Simulation summary

r2SCAN on HSE06 geometries run on α-quartz SiO2 (P3221, #154), carbon on the oxygen site, charge -1, spin 1/2, about C1 symmetry, nucleus: Si with 3 O at 1.65 to 1.66 Å and 1 C at 1.74 Å, 1.74 Å from the atom with the most spin (remark: the isotropic part lacks core polarization) finished: isotropic ²⁹Si hyperfine coupling a = 47.2 MHz, axial ²⁹Si hyperfine coupling b (A∥ = a + 2b) = -3.83 MHz
r2SCAN-D4/SMD//B3LYP-D4 run on HO2⁻-induced In–O scission in In(OH)2(H2O)-OIn(OH)2(H2O) (a cluster mimicking In2O3) in aqueous medium via a pathway that preserves the reagent's O–O bond, 3 extra explicit H2O, [etchant] = 1 M, incoming ligand coordinates to the metal first (remark: this method missed its lab check; the metal has fewer neighbors than in many solids, so may react far more easily than its film; the metal may hold too few waters; ωB97M-V's barriers on metals are below measured ones; forms with a further bridge, which can be much lower, were left out) finished: Gibbs energy barrier at 25 °C (largest rise from the reactants or any minimum reached first) = 41.1 kJ/mol, log10 of the Eyring rate per bond in s⁻¹ (25 °C, 1 mol/L of etchant) = 5.6
r2SCAN ΔSCF on r2SCAN+rVV10 geometries run on Si3N4(0001) (β phase, NH2: 6.0 nm⁻², NH: 6.0 nm⁻²), F atom (bonded to C; 2.2 Å above the adsorbate-free surface's top heavy atom; one of 3 alike) of intact adsorbed hexafluoroacetylacetone (enol), adsorbed at an areal density of 0.67/nm² (remark: its lab check passed, but had no case like this; at best metastable, as a reacted form is lower) finished: core-level F 1s binding energy (from the vacuum level of the adsorbate-free surface, calibrated to one measured line) = 691.26 eV
DD-RSH-CAM run on B-Ta2O5, lithium on the tantalum site (remark: this charge state isn't settled) finished: distance from the Li atom to its nearest neighbour, O (charge +2) = 1.86 Å, displacement of the Li atom from the lattice site (charge +2) = 0.62 Å, distance from the Li atom to its nearest neighbour, O (charge +1) = 1.82 Å, displacement of the Li atom from the lattice site (charge +1) = 0.70 Å, distance from the Li atom to its nearest neighbour, O (charge 0) = 1.82 Å, displacement of the Li atom from the lattice site (charge 0) = 0.70 Å